Computed values

Formula, System, Method, Remark, Result
O-precovered Ir(111) (9.7 O per nm²) with adsorbed OOH, surface cell area 1.03 nm², r2SCAN+rVV10//rev-vdW-DF2, "the same calculation in rev-vdW-DF2 missed its lab check on clean surfaces; the layer rearranges into a higher form than its reference, and a lower one may exist; the search may have missed a lower arrangement of the layer", energy of formation from H2O(g) and H2(g) 3.73 eV
H_i near the nitrided SiO2/4H-SiC(11-20) interface, "2.3 Å into the amorphous SiO2 from interface 1, bonded to 1 N at charge +1, bonded to 1 Si at charge -1, Fermi level at the VBM of 4H-SiC, against H2 molecules", r²SCAN, one site in one model; not checked against measurements, defect formation energy E_f for q = 0 2.47 eV
Zn-precovered Ru(0001) (15.7 Zn per nm²) with adsorbed ZnCl, surface cell area 1.02 nm², optB88-vdW//rev-vdW-DF2, the same calculation in rev-vdW-DF2 missed its lab check on clean surfaces, formation energy E_f with respect to solid zinc and gaseous HCl and H2 -0.92 eV
PH2 adsorbed on Al/Ru-terminated RuAl(110), -, optB88-vdW//rev-vdW-DF2, the same calculation in rev-vdW-DF2 missed its lab check, energy of formation from PH3(g) and H2(g) -1.99 eV
Rh(CH2CHCHCH2)Cp adsorbed on Rh(211) precovered with 7.9 NH per nm², surface cell area 1.78 nm², optB88-vdW//rev-vdW-DF2, the same calculation in rev-vdW-DF2 missed its lab check on clean surfaces, formation energy (against Rh(CH2CHCHCH2)Cp(g)) -1.15 eV
an In vacancy near the interface of Al2O3 on In0.5Ga0.5As(110), "2.6 Å into the In0.5Ga0.5As from interface 2, the lower (110) face of In0.5Ga0.5As against Al2O3, at a site bonded to 4 As, Fermi level at the VBM of In0.5Ga0.5As, against tetragonal In", HISS, one site in one model; includes a wider rearrangement of the stack; the defect moves or rebonds away from this site; not converged with the cell's size; an unsure charge correction; a hybrid's energy for a metal is a doubtful reference; not checked against measurements, defect formation energy E_f for q = -1 1.64 eV
"CH3N adsorbed on the ZrAl3(110) surface, D0₂₃ structure, Al-terminated", -, r2SCAN+rVV10//rev-vdW-DF2, the same calculation in rev-vdW-DF2 missed its lab check, "formation energy referenced to gas-phase CH4, NH3 and H2 0.03 eV"
atomic N adsorbed on Mo(110) precovered with 2.7 CH2CHCH2 per nm², 1.12 nm² cell, r2SCAN+rVV10//rev-vdW-DF2, the same calculation in rev-vdW-DF2 missed its lab check on clean surfaces, energy of formation from NH3(g) and H2(g) -0.98 eV; weakening of adsorption relative to the clean surface (positive if weaker) -0.03 eV
Al(dmap) adsorbed on Al-terminated NiAl(100), dmap: 1-dimethylamino-2-propoxide, RPBE//rev-vdW-DF2, the same calculation in rev-vdW-DF2 missed its lab check, "energy of formation from Al(s), CH4(g), H2O(g), NH3(g) and H2(g) 3.89 eV"
"SiHI2 on Si-precovered (13.4 nm⁻²) Ni-terminated δ-Ni2Si(100), b<a<c", surface cell area 1.05 nm², rev-vdW-DF2, this method missed its lab check on clean surfaces; the surface itself rearranges, "formation energy referenced to gas-phase HI, SiH4 and H2 -2.73 eV"
oxygen interstitial near the heterointerface of an amorphous HfO2 film on amorphous InGa3Zn2O8, "5.9 Å into the amorphous InGa3Zn2O8 from interface 1, bonded to 1 Ga + 1 O + 1 Zn at charge 0, bonded to 3 Ga at charge -2, Fermi level at the VBM of amorphous InGa3Zn2O8, against O2 molecules", r²SCAN, one site in one model; the defect moves or rebonds away from this site; its depth differs with its charge; not checked against measurements, defect formation energy E_f for q = -1 2.28 eV